Simulation summary

Task: estimate the rev-vdW-DF2 result for HCl adsorbed on Al/Ir-terminated IrAl(110).
Answer: internal Cl-H bond length of the adsorbate 1.34 Å